Q: What does MACE-MPA-0 (machine-learned potential) give for HfCo2Ga5 (I4/mmm) (remark: without LO-TO splitting)?
A: The top optical phonon is 251 cm-1.

Q: What does DFT-PBEsol give for a neutral Ti-on-Ta antisite defect (Ti$_{Ta}$) in Al4 Ru1 Ta1 Ti2 (Pmm2) (32-atom cell)?
A: The density of states within about 0.4 eV of the Fermi level is 0.697 states/eV per atom.

Q: What does DFT-r2SCAN give for substitutional Cr on the Ga site (Cr$_{Ga}$) in Ga1 P1 (1 in 27)?
A: The net spin moment of the cell is 3 μB and the largest spin moment on one atom is 2.952 μB.

Task: estimate the DFT-PBEsol result for Cr2 In1 O8 Sc1 (P-3m1) (remark: doubtful: two programs disagree under PBEsol).
Answer: energy of formation -2.09 eV/atom

Q: What does GLLB-SC give for ordered Ba$_{0.5}$Sr$_{0.5}$Se$_{0.75}$Te$_{0.25}$ (I4/mmm)?
A: The theoretical band gap is 3.67 eV.

Task: estimate the DFT-HSE06 result for the neutral Rh vacancy (V$_{Rh}$) in Co1 Rh1 Ti4 (P4/mmm) (24-atom cell, from the pure elements) (remark: doubtful: it includes the strain energy of another functional's geometry).
Answer: defect formation energy 3.20 eV

Q: What does DFT-r2SCAN give for a neutral Pt-on-Co antisite defect (Pt$_{Co}$) in Co1 Pt6 Sn1 (P4/mmm) (32-atom cell, from the pure elements)?
A: The defect formation energy is 0.93 eV.

Task: estimate the DFT-HSE06 result for a (100)-cut slab of Pt5 Sc2 Zn1 (about 8 Å thick (on the ordered crystal's own axes), with Rh for the outermost Pt).
Answer: work function 3.94 eV

Q: What does optB86b-vdW give for substitutional In on the Ir site (In$_{Ir}$) (13-fold site) in Ir3 Si1 (I4/mcm) (1 in 24)?
A: The density of states within about 0.4 eV of the Fermi level is 0.565 states/eV per atom.

Q: What does rVV10 give for a sheet of Bi2In2Sb2Te9 (C2/m) (2 layers)?
A: The theoretical band gap is 0.21 eV.

Task: estimate the AM05 result for Co3 Pd1 Si4 Zr2 (C222).
Answer: density of states within about 0.4 eV of the Fermi level 0.621 states/eV per atom

Task: estimate the DFT-r2SCAN result for a (100)-cut slab of Mg1 P1 Sn1 (about 9 Å thick (on the ordered crystal's own axes)) (remark: doubtful).
Answer: density of states within about 0.2 eV of the Fermi level 0.302 states/eV per atom